Simulation summary

compound & symmetry & system & method & remark & result \\
\hline
Na$_{2}$BaSiSe$_{4}$ & No. 121 & (100) face, d$_{slab}$ = 11.1 Å & hybrid DFT (HSE06) & - & E$_{vac}$ − E$_{CBM}$ 3.19 eV \\
BaPb3 & R-3m & (0001) surface, 5.7 Å film & hybrid DFT (HSE06) & doubtful: it includes the strain energy of another functional's geometry & specific surface energy 0.33 J m-2 \\
Hf$_{2}$Zr$_{2}$C & No. 12 & - & PET-OMAD-S (machine-learned potential) & - & volume per atom 18.7 Å³ per atom \\
Ge$_{2}$S$_{3}$Se & - & sheet & TASK & - & valence band maximum below the vacuum level 6.20 eV \\
KNaO & No. 65 & - & PBE0 & - & theoretical band-gap energy 2.72 eV \\
Ti$_{4}$AlGeN$_{2}$ & No. 187 & - & DFT-PBEsol & - & density of electronic states g(E) within roughly 0.2 eV on either side of the Fermi level 0.448 states/eV per atom; polycrystalline shear modulus in the Voigt-Reuss-Hill approximation 115.6 GPa; Hill Young's modulus E$_{H}$ 284.0 GPa; c$_{11}$ 307.3 GPa; c$_{12}$ 94.27 GPa; c$_{13}$ 112.9 GPa \\
CaPtIn5 & P4/mmm & - & mBEEF & - & density of electronic states g(E) within roughly 0.4 eV on either side of the Fermi level 0.325 states/eV per atom \\
Rh$_{7}$Ga & No. 225 & neutral interstitial B atom (B$_\text{i}$), cell size N$_{atoms}$ = 32 & DFT (r2SCAN) & doubtful: the average over energy may be far from the value at the Fermi level itself, and can even change the other way & density of electronic states g(E) within roughly 0.4 eV on either side of the Fermi level 0.950 states/eV per atom \\